We ran LAK on r2SCAN geometries on an O atom (bonded to 3 In; 3.14 Å from the defect) at an O vacancy holding one H (charge +1; as H on metal; the missing O was bonded to 4 In; nearest metals In at 2.1 Å, In at 2.1 Å, In at 2.4 Å, In at 2.5 Å and Ga at 3.4 Å) in amorphous In-Ga-O with In:Ga = 2:1 (remark: such values missed their lab check; a learned potential made the glass) and found that its ¹⁷O quadrupole coupling constant (C_Q) is 3.45 MHz. We ran r2SCAN on an O atom (bonded to 2 Ga and 1 Zn at 1.82 to 1.99 Å) (the lower in coupling of 2 such) in amorphous Ga-Zn-O with Ga:Zn = 5:1 (sample 3, generated by quenching, no defect introduced) (remark: such values missed their lab check; a learned potential made the glass) and found that its ¹⁷O quadrupole coupling constant (C_Q) is 5.73 MHz and its quadrupolar asymmetry is 0.46. We ran r2SCAN on an O atom (bonded to 3 In and 1 Zn; 3.07 Å from the defect) at interstitial H (charge -1; as H on metal; nearest metals In at 1.9 Å, In at 2.0 Å, In at 2.8 Å, Zn at 3.0 Å and In at 3.2 Å) in amorphous In-Zn-O with In:Zn = 5:1 (remark: such values missed their lab check; a learned potential made the glass; usually not the lowest form at this charge; includes a lasting rearrangement of the glass) and found that its ¹⁷O quadrupole coupling constant (C_Q) is 3.95 MHz and its quadrupolar asymmetry is 0.13. When an O atom (bonded to 1 In and 2 Ga; 2.33 Å from the defect) at an O vacancy (charge +2; the missing O was bonded to 1 In and 2 Ga; nearest metals Ga at 2.0 Å, Ga at 2.1 Å, In at 2.2 Å, Ga at 3.3 Å and Ga at 3.5 Å) in amorphous In-Ga-O with In:Ga = 1:2 is calculated with HSE06 on r2SCAN geometries (remark: such values missed their lab check; a learned potential made the glass), the ¹⁷O quadrupole coupling constant (C_Q) is 6.34 MHz. When an O atom (neighbours Ga at 1.88 Å (which has 4 O), Zn at 1.94 Å (4 O), Zn at 2.05 Å (4 O), Zn at 2.27 Å (4 O); 2.79 Å from the defect) at an O vacancy (charge +2; the missing O was bonded to 4 Zn; nearest metals Zn at 2.1 Å, Zn at 2.6 Å, Zn at 2.7 Å, Zn at 2.8 Å and Zn at 3.4 Å) in amorphous Ga-Zn-O with Ga:Zn = 1:5 is calculated with r2SCAN (remark: such values missed their lab check; a learned potential made the glass), the ¹⁷O quadrupole coupling constant (C_Q) is 3.03 MHz and the quadrupolar asymmetry is 0.64. When an O atom (bonded to 4 Zn; 2.89 Å from the defect) at an O vacancy with one H 3.5 Å away (charge -1; as H on metal; the missing O was bonded to 1 In and 3 Zn; the metals nearest to the vacant site are In at 1.6 Å, Zn at 1.9 Å, Zn at 2.6 Å, Zn at 2.6 Å and Zn at 3.0 Å) in amorphous In-Zn oxide (In:Zn = 1:5) is calculated with LAK on r2SCAN geometries (remark: such values missed their lab check; a learned potential made the glass; metals trap two of the electrons, and in HSE06 such forms are almost never as stable as charge +1; includes a lasting rearrangement of the glass), the ¹⁷O quadrupole coupling constant (C_Q) is -2.19 MHz. When an O atom (bonded to 3 Ga; 2.75 Å from the defect) at an O vacancy holding one H (charge -1; as H on metal; the missing O was bonded to 3 Ga; nearest metals Ga at 1.7 Å, Ga at 1.8 Å, Ga at 2.2 Å, Zn at 2.9 Å and Ga at 3.1 Å) in amorphous Ga-Zn-O with Ga:Zn = 2:1 is calculated with LAK on r2SCAN geometries (remark: such values missed their lab check; a learned potential made the glass; metals trap two of the electrons), the ¹⁷O quadrupole coupling constant (C_Q) is 5.53 MHz. We ran r2SCAN on an O atom (bonded to 2 In and 1 Ga at 1.86 to 2.18 Å) in amorphous In-Ga-O with In:Ga = 1:5 (sample 5, generated by quenching, no defect introduced) (remark: such values missed their lab check; a learned potential made the glass) and found that its ¹⁷O quadrupole coupling constant (C_Q) is 3.72 MHz and its quadrupolar asymmetry is 0.62. When an O atom (bonded to 4 Zn; 3.81 Å from the defect) at an O vacancy with one H 2.9 Å away (charge -1; as H on metal; the missing O was bonded to 4 Zn; the metals nearest to the vacant site are Zn at 1.5 Å, Zn at 1.6 Å, Zn at 1.8 Å, Zn at 2.3 Å and Zn at 3.2 Å) in amorphous In-Zn-O with In:Zn = 1:2 is calculated with LAK on r2SCAN geometries (remark: such values missed their lab check; a learned potential made the glass; it may ionize in a larger cell; metals trap two of the electrons, and in HSE06 such forms are almost never as stable as charge +1), the ¹⁷O quadrupole coupling constant (C_Q) is 2.33 MHz. We ran LAK on r2SCAN geometries on an O atom (bonded to 1 In and 2 Ga; to 2 In and 2 Ga without the defect; 3.14 Å from the defect) at an O vacancy holding one H (charge +1; as H on metal; the missing O was bonded to 3 In; nearest metals In at 2.0 Å, In at 2.1 Å, In at 2.4 Å, Ga at 3.1 Å and Zn at 3.3 Å) in amorphous 2:3:1 indium-gallium-zinc oxide (remark: such values missed their lab check; a learned potential made the glass) and found that its ¹⁷O quadrupole coupling constant (C_Q) is 4.61 MHz. We ran r2SCAN on an O atom (bonded to 2 Ga and 1 Zn; 3.85 Å from the defect) at interstitial H (charge -1; as a hydroxyl; nearest metals Ga at 2.4 Å, Zn at 2.4 Å, In at 2.5 Å, In at 2.8 Å and Ga at 3.3 Å) in amorphous InGaZnO₄ cooled from the melt at 3 K/ps (remark: such values missed their lab check; a learned potential made the glass; it may ionize in a larger cell; metals trap two of the electrons, and in HSE06 such forms are almost never as stable as charge +1; includes a lasting rearrangement of the glass; the sign means little, as η is near 1) and found that its ¹⁷O quadrupole coupling constant (C_Q) is -5.34 MHz and its quadrupolar asymmetry is 0.98. When an O atom (bonded to 3 In and 1 Zn; 3.59 Å from the defect) at an O vacancy (charge 0; the missing O was bonded to 3 In and 1 Zn; nearest metals Zn at 1.6 Å, In at 2.0 Å, In at 2.0 Å, In at 2.9 Å and In at 3.1 Å) in amorphous In-Zn oxide (In:Zn = 1:1) is calculated with HSE06 on r2SCAN geometries (remark: such values missed their lab check; a learned potential made the glass), the ¹⁷O quadrupole coupling constant (C_Q) is 3.86 MHz. We ran r2SCAN on an O atom (bonded to 4 In at 2.14 to 2.28 Å) in amorphous 10:1:1 indium-gallium-zinc oxide (sample 6, generated by quenching, no defect introduced) (remark: such values missed their lab check; a learned potential made the glass) and found that its ¹⁷O quadrupole coupling constant (C_Q) is 3.50 MHz and its quadrupolar asymmetry is 0.23. When an O atom (bonded to 3 Ga; 2.06 Å from the defect) at interstitial H (charge +1; as a hydroxyl; nearest metals Ga at 2.4 Å, Ga at 2.4 Å, Ga at 2.8 Å, Ga at 3.0 Å and Ga at 3.3 Å) in amorphous Ga₂O₃ (a-Ga₂O₃) is calculated with HSE06 on r2SCAN geometries (remark: such values missed their lab check; a learned potential made the glass), the ¹⁷O quadrupole coupling constant (C_Q) is 5.64 MHz. When an O atom (bonded to 1 Ga and 2 Zn; 3.33 Å from the defect) at an O vacancy (charge +2; the missing O was bonded to 3 Zn; nearest metals Zn at 2.1 Å, Zn at 2.7 Å, Zn at 2.7 Å, Ga at 3.2 Å and Zn at 3.3 Å) in amorphous Ga-Zn-O with Ga:Zn = 1:2 is calculated with LAK on r2SCAN geometries (remark: such values missed their lab check; a learned potential made the glass; includes a lasting rearrangement of the glass), the ¹⁷O quadrupole coupling constant (C_Q) is 4.93 MHz. When an O atom (bonded to 3 In and 1 Zn; to 3 In without the defect; 2.27 Å from the defect) at interstitial H (charge -1; as a hydroxyl; nearest metals Zn at 2.4 Å, Zn at 2.6 Å, Ga at 2.7 Å, In at 2.7 Å and In at 3.0 Å) in amorphous 3:2:1 indium-gallium-zinc oxide is calculated with r2SCAN (remark: such values missed their lab check; a learned potential made the glass; metals trap two of the electrons, and in HSE06 such forms are almost never as stable as charge +1; includes a lasting rearrangement of the glass; the sign means little, as η is near 1), the ¹⁷O quadrupole coupling constant (C_Q) is -2.11 MHz and the quadrupolar asymmetry is 0.96. We ran r2SCAN on an O atom (bonded to 3 In and 1 Zn; 2.52 Å from the defect) at an O vacancy (charge +2; the missing O was bonded to 2 In and 1 Zn; nearest metals In at 2.1 Å, Zn at 2.4 Å, In at 3.0 Å, Zn at 3.0 Å and In at 3.2 Å) in amorphous In-Zn oxide (In:Zn = 2:1) (remark: such values missed their lab check; a learned potential made the glass; includes a lasting rearrangement of the glass) and found that its ¹⁷O quadrupole coupling constant (C_Q) is 4.18 MHz and its quadrupolar asymmetry is 0.43. When an O atom (bonded to 1 In, 1 Ga and 2 Zn; 2.72 Å from the defect) at an O vacancy (charge +2; the missing O was bonded to 3 In and 1 Zn; nearest metals In at 2.2 Å, Zn at 2.4 Å, In at 2.4 Å, In at 2.5 Å and Zn at 2.8 Å) in amorphous 2:1:3 indium-gallium-zinc oxide is calculated with LAK on r2SCAN geometries (remark: such values missed their lab check; a learned potential made the glass; the sign means little, as η is near 1), the ¹⁷O quadrupole coupling constant (C_Q) is 2.76 MHz. When an O atom (bonded to 3 In and 1 Ga; 2.97 Å from the defect) at interstitial H (charge +1; as a hydroxyl; nearest metals Ga at 2.3 Å, Ga at 2.6 Å, In at 2.7 Å, Zn at 3.2 Å and In at 3.2 Å) in amorphous 4:1:1 indium-gallium-zinc oxide is calculated with HSE06 on r2SCAN geometries (remark: such values missed their lab check; a learned potential made the glass), the ¹⁷O quadrupole coupling constant (C_Q) is -2.94 MHz. We ran LAK on r2SCAN geometries on an O atom (bonded to 2 In and 1 Ga; 3.26 Å from the defect) at interstitial H (charge +1; as a hydroxyl; nearest metals Ga at 2.4 Å, Ga at 2.4 Å, Ga at 2.8 Å, Zn at 3.0 Å and Ga at 3.1 Å) in amorphous 1:4:1 indium-gallium-zinc oxide (remark: such values missed their lab check; a learned potential made the glass) and found that its ¹⁷O quadrupole coupling constant (C_Q) is 6.07 MHz. We ran LAK on r2SCAN geometries on an O atom (bonded to 1 In and 2 Ga; 2.68 Å from the defect) at an O vacancy holding one H (charge -1; as H on metal; the missing O was bonded to 3 In and 1 Ga; nearest metals Ga at 1.5 Å, In at 2.4 Å, In at 2.4 Å, In at 2.5 Å and Ga at 3.6 Å) in amorphous In-Ga oxide (In:Ga = 1:1) (remark: such values missed their lab check; a learned potential made the glass; it may ionize in a larger cell; metals trap two of the electrons, and in HSE06 such forms are almost never as stable as charge +1) and found that its ¹⁷O quadrupole coupling constant (C_Q) is 4.53 MHz. We ran LAK on r2SCAN geometries on an O atom (neighbours Ga at 1.85 Å (which has 4 O), Zn at 1.92 Å (4 O), In at 2.06 Å (4 O); 3.04 Å from the defect) at an O vacancy holding one H (charge +1; as H on metal; the missing O was bonded to 1 In, 1 Ga and 1 Zn; nearest metals Zn at 2.0 Å, Ga at 2.0 Å, In at 2.9 Å, Ga at 3.1 Å and Ga at 3.2 Å) in amorphous In-Ga-Zn oxide (In:Ga:Zn = 1:2:1) (remark: such values missed their lab check; a learned potential made the glass) and found that its ¹⁷O quadrupole coupling constant (C_Q) is 5.47 MHz and its quadrupolar asymmetry is 0.62. When an O atom (bonded to 4 Zn at 1.90 to 2.18 Å) in amorphous Ga-Zn-O with Ga:Zn = 1:1 (sample 8, generated by quenching, no defect introduced) is calculated with HSE06 on r2SCAN geometries (remark: such values missed their lab check; a learned potential made the glass), the ¹⁷O quadrupole coupling constant (C_Q) is 3.15 MHz. We ran HSE06 on r2SCAN geometries on an O atom (bonded to 1 In, 1 Ga and 1 Zn at 1.87 to 2.07 Å) in amorphous 5:1:3 indium-gallium-zinc oxide (sample 5, generated by quenching, no defect introduced) (remark: such values missed their lab check; a learned potential made the glass) and found that its ¹⁷O quadrupole coupling constant (C_Q) is 5.41 MHz.